First-principles data

With r2SCAN, we obtain for Fe5Ge (Cmmm) a R(450 nm) of 50 %, a R(550 nm) of 52 %, a R(633 nm) of 56 % and a R(650 nm) of 57 %.